Computed values

Co1 Lu1 Si1 (P4/nmm) by r²SCAN → density 8.96 g/cm³, states at Fermi level 0.49 per eV per atom
C2 Fe1 N4 Ni1 (P$\bar{6}$m2) by r²SCAN+rVV10 → density 4.08 g/cm³, energy above competing phases 69 meV/atom, cohesive energy 5.56 eV/atom
Zr6CoIn2 (P-62m) by r²SCAN → density 7.15 g/cm³, energy above competing phases 23 meV/atom, cohesive energy 5.15 eV/atom, states at Fermi level 0.84 per eV per atom
B2 Lu1 O1 Ti2 (Cmmm) by GGA-PBE → density 7.44 g/cm³, energy above competing phases 78 meV/atom, cohesive energy 6.52 eV/atom, states at Fermi level 0.24 per eV per atom
pyrochlore Yb$_2$Ti$_2$O$_7$ by r²SCAN → density 7.32 g/cm³, energy above competing phases -14 meV/atom, cohesive energy 6.47 eV/atom; vs measured: density 7310 kg/m³, or 7.31 g/cm³
Ga1 Y1 (I4$_1$/amd) by GGA-PBE → density 5.47 g/cm³, energy above competing phases 8 meV/atom, cohesive energy 4.07 eV/atom, states at Fermi level 1.02 per eV per atom
Cd1 Hf3 (R3m) by r²SCAN → density 12.18 g/cm³, energy above competing phases 66 meV/atom, cohesive energy 5.04 eV/atom, states at Fermi level 0.51 per eV per atom
Rh2 Sc7 Y1 (Pc) by GGA-PBE → density 4.40 g/cm³, energy above competing phases 16 meV/atom, cohesive energy 4.86 eV/atom, states at Fermi level 1.31 per eV per atom
Cl4 Na1 Tl1 (P2$_1$/c) by r²SCAN → density 3.78 g/cm³, energy above competing phases 13 meV/atom, cohesive energy 2.67 eV/atom
F6 Fe1 K1 Mg1 (Ima2) by r²SCAN+U → density 2.79 g/cm³, energy above competing phases 22 meV/atom
B1 N1 Nb2 (Cmcm) by GGA-PBE → density 7.86 g/cm³, energy above competing phases 17 meV/atom, cohesive energy 7.33 eV/atom, states at Fermi level 0.29 per eV per atom; vs measured: density 7.85 g/cm³ (orthorhombic, powder, X-ray density, nitrogen-deficient B1 N1 Nb2(1-x), X-ray diffraction)
VN (P63/mmc) by r²SCAN → density 6.11 g/cm³, energy above competing phases 112 meV/atom, cohesive energy 5.97 eV/atom, states at Fermi level 0.34 per eV per atom; vs measured: VN (Fm-3m): density 6.13 g/cm³ (298 K); VN (rock-salt, Fm-3m): cohesive energy 6.25 eV per atom
PbLu2Se4 (C2/m) by r²SCAN+rVV10 → density 7.26 g/cm³, energy above competing phases 21 meV/atom, cohesive energy 4.95 eV/atom; vs measured: PbLu2Se4 (orthorhombic, Pnma): density 7.8206 g/cm³ (calculated from X-ray cell)
Cu2ZrIn (Fm-3m) by r²SCAN → density 8.49 g/cm³, energy above competing phases -30 meV/atom, cohesive energy 4.25 eV/atom, states at Fermi level 0.32 per eV per atom
Ca1 Mg1 O8 U2 (C2/m) by r²SCAN → density 6.82 g/cm³, energy above competing phases 39 meV/atom, cohesive energy 6.43 eV/atom
Cr1 Li1 O5 S1 (C2/c) by r²SCAN+U → density 3.27 g/cm³